Calculated properties

Formula; Space group; System; Functional; Remark; EA [eV]
Pb2Cd2SnSe5; R-3m; (11-20) surface, 4.2 Å film; DFT-PBEsol; -; 3.6
EuHBr; P4/nmm; (100) surface, slab thickness = 10.1 Å; HISS; -; 1.4
Cs2Cd2SPo2; C2/m; (010) surface, slab thickness = 11.8 Å; HISS; -; 2.8
SrZnF4; I41/a; (001) surface, 11.6 Å film; DFT-HSE06; -; 2.4
HfZrSSe3; -; atomically thin sheet; r2SCAN+D3(BJ)-ATM; -; 5.1
RbKSe5; Cm; (010) surface, slab thickness = 21.0 Å; rev-vdW-DF2; doubtful: the cells may differ in a second way, such as a distortion that only some of them made, so their differences needn't come from the stated change; 3.6
WSTe; -; neutral S vacancy in a sheet, 36-atom cell; MS0; -; 4.0
Ca2LaSbO6; P21/c; (001) surface, slab thickness = 4.1 Å; HISS+SOC; -; 1.6
RhGaSe3; -; neutral Se vacancy (next to 1 Ga and 3 Rh) in a sheet, 20-atom cell; DFT-r2SCAN; doubtful; 4.5
K2TlBr3; Immm; (001) surface, 7.0 Å film; DFT (LDA); -; 2.0
Fr4HfTe4; I-42m; (110) surface, 16.4 Å film; MS0; -; 1.6
In2Ga3P5; I-4m2; (100) surface, slab thickness = 4.0 Å; DFT-HSE06; -; 3.5
CuSe2Cl; P21/c; sheet, 2 layers; HISS+SOC; -; 4.9
orthorhombic CaZrO3; Pnma; (001) surface, slab thickness = 5.6 Å; vdW-DF2; -; 2.3
PbSnO3; C2/m; (100) surface, slab thickness = 12.5 Å; DFT (LDA); -; 4.7
HgTeCl; P-1; atomically thin sheet, 3-layer-thick film; mBEEF; -; 4.7